formula & symmetry & system & method & remark & theoretical VBM–CBM gap [eV] \\
\hline
GaAl$_{2}$BN$_{4}$ & No. 82 & (100) face, 10.6 Å thin film & PBEsol & doubtful: the gap is so narrow that the bands may be crossed or inverted & 0.1 \\
Mg$_{2}$Cd$_{3}$STe$_{4}$ & No. 8 & (010) face, 4.5 Å thin film & HSE06 & - & 3.2 \\